Calculated properties

Mg2NiCu [Fm-3m], Fe-for-Cu substitution, substituted fraction x = 1/8 by DFT (r2SCAN) → cell parameter a 6.141 Å, mean dopant–neighbour distance over the 8 closest atoms 2.721 Å, volume change per atom 0.612 %
FeMn2CoNi8 [P-31m] by MACE-MPA-0 (machine-learned potential) → polycrystalline shear modulus in the Voigt-Reuss-Hill approximation 80.34 GPa, Young's modulus E in the Hill approximation 207.1 GPa, elastic stiffness c11 278.6 GPa, elastic stiffness c12 119.2 GPa, elastic stiffness c13 82.53 GPa, elastic stiffness c33 348.1 GPa
Sc3VRu4 (110) [P4/mmm], 10.9-Å-thick slab by hybrid DFT (HSE06) → N(E) within ~0.2 eV of E_F 0.362 states/eV per atom
Ag4Cu (101) [I4/m], 10.0-Å-thick slab by r2SCAN+SOC (remark: doubtful: it includes the strain energy of another functional's geometry) → surface formation energy 1.19 J/m²
LiSr4TaNb2O12 [I4/mmm] by MACE-MPA-0 (machine-learned potential) → average volume per atom 13.5 Å³ per atom
Sc2MoGa5 (100) [I4mm], 6.1-Å-thick slab by DFT (PBEsol) → N(E) within ~0.2 eV of E_F 0.654 states/eV per atom
Cd2HgSeTe2 (010) [Cmc21], 11.7-Å-thick slab by HSE12 → ionization potential (IP) 5.94 eV
Sc2SbSe [P-6m2], (11-20) surface, 9.8 Å film by mBEEF → work function φ 3.99 eV
In2CrAlO6 [R3] by DFT (PBEsol) → bulk modulus 185 GPa
Fe3SnGe, slab cut parallel to the (10-11) plane, thickness ≈ 8 Å, indices referred to the ordered cell by mBEEF → calculated bandgap 0.00 eV
CsS [P-62m] by DFT (r2SCAN) → calculated bandgap 1.88 eV
MgMo2Si2 [P4/mbm], W-for-Mo substitution, substituted fraction x = 1/12 by DFT (LDA) → N(E) within ~0.4 eV of E_F 0.262 states/eV per atom
NbSe2IBr [P-1] by r2SCAN+rVV10 → average volume per atom 28.0 Å³ per atom
β-gallium monosulfide [P63/mmc] by r2SCAN+rVV10 → calculated width of the largest electronic gap close to E_F 1.903 eV, calculated highest occupied to lowest unoccupied eigenvalue gap 1.903 eV [experiment: band gap 2.5 eV]
Pd2NiTe4 (110) [C2/m], 7.6-Å-thick slab by hybrid DFT (HSE06) (remark: doubtful: it includes the strain energy of another functional's geometry) → surface formation energy 0.30 J/m²
Y2Sb (100) [I4/mmm], 4.4-Å-thick slab by DFT (PBEsol) → surface formation energy 1.08 J/m²
SnTeS4 [P2/m] by PET-OMat-S+D3(BJ) (machine-learned potential) → average volume per atom 23.3 Å³ per atom
La2Pd4Ge3As [P4mm], neutral vacant Pd site (next to 2 As and 2 Ge), 30 atoms per supercell, pure elements as reference by BEEF-vdW (remark: doubtful: it includes the strain energy of another functional's geometry) → E_form 0.96 eV
LiO8 [P-1], K substituting for Li, 1 in 4 by SOGGA (remark: doubtful: it includes the strain energy of another functional's geometry) → ΔE_sub -0.36 eV
Hf4S4SeTe3 [P3m1] by mBEEF → N(E) within ~0.4 eV of E_F 0.235 states/eV per atom
Ti2Ni [Fd-3m], Mg-for-Ti substitution (14-fold site), substituted fraction x = 1/16 by optPBE-vdW → ΔE_sub 0.11 eV
Zr2CuZn6 [P-3m1] by BEEF-vdW → N(E) within ~0.2 eV of E_F 0.567 states/eV per atom
CrZn6 [I4/mmm], In-for-Zn substitution (site 1 of 2), substituted fraction x = 1/24 by DFT (LDA) (remark: doubtful: it includes the strain energy of another functional's geometry) → ΔE_sub 0.00 eV
Fe2Co3Pd3 [P-4m2], neutral interstitial B atom, 32 atoms per supercell, pure elements as reference by PET-OMat-S (machine-learned potential) → E_form 0.09 eV
Hf5Fe4Cu (110) [P4/mmm], 8.7-Å-thick slab by hybrid DFT (HSE06) → N(E) within ~0.2 eV of E_F 0.460 states/eV per atom, max. atomic spin moment m_s 2.652 Bohr magnetons
Rb2CuAgHfTe4 [C222] by hybrid DFT (HSE06) → calculated bandgap 2.14 eV
HfZr3Se4Te4 [Cm] by rMS-RPBEl → N(E) within ~0.4 eV of E_F 0.204 states/eV per atom
Ta6NbMo [Cmmm] by hybrid DFT (HSE06) → N(E) within ~0.4 eV of E_F 1.010 states/eV per atom
IrNi3CuAl5 [P4mm] by MACE-MPA-0 (machine-learned potential) → bulk modulus 177 GPa
Cd4ZnS3Se2 [Cm] by DFT (r2SCAN) → cell parameter a 13.83 Å, b 4.134 Å, cell length c 10.20 Å
Cr5MnRh6 (010) [Cmmm], 5.6-Å-thick slab by DFT (PBEsol) (remark: not the ground state; doubtful) → N(E) within ~0.2 eV of E_F 1.507 states/eV per atom, spin polarisation near the Fermi level 21.83 %, max. atomic spin moment m_s 3.153 Bohr magnetons
Bi4As2S3 [P-3m1], neutral As on the S site (6-fold site), 36 atoms per supercell, pure elements as reference by optB88-vdW → E_form 1.62 eV